First-principles data

According to rev-vdW-DF2, a 6-atom Pd cluster adsorbed on Si(111) whose top Si atoms each carry one CH3 (lowest-energy structure found, unreacted with the surface) (remark: the same calculation in r2SCAN+rVV10 missed its lab check; may include a change of the surface itself; an atom lies within the surface; rests on an intact structure that is metastable against reacting with the surface) has a ΔE per atom relative to bulk metal of 1.82 eV, an energy released per atom on forming the adsorbed cluster from free gas-phase atoms (positive if exothermic) of 2.20 eV and a fragmentation energy into adsorbed clusters of 3 and 3 atoms of 3.00 eV.
According to r²SCAN+rVV10, a cluster of 4 Co atoms on the bare TiN(100) surface (lowest-energy structure found, unreacted with the surface) (remark: this method missed its lab check; the reference is hcp Co, though this method puts fcc lower) has a ΔE per atom relative to bulk metal of 1.61 eV.
At the DFT-PBEsol level, a 5-atom Ti cluster on a free monolayer of MoS2, with one top S in 16 missing (lowest form found, unreacted with the surface) (remark: the same calculation in r2SCAN+rVV10 missed its lab check; rests on an intact structure that is metastable against reacting with the surface; the flat form isn't level) shows a ΔE per atom relative to bulk metal of 1.01 eV and an energy released per atom on forming the adsorbed cluster from free gas-phase atoms (positive if exothermic) of 4.81 eV.
According to DFT-PBEsol, a 2-atom ruthenium nucleus on the clean monoclinic HfO2(-111) surface (lowest-energy structure found, unreacted with the surface) (remark: the same calculation in r2SCAN+rVV10 missed its lab check) has a ΔE per atom relative to bulk metal of 3.56 eV and an energy released per atom on forming the adsorbed cluster from free gas-phase atoms (positive if exothermic) of 4.21 eV.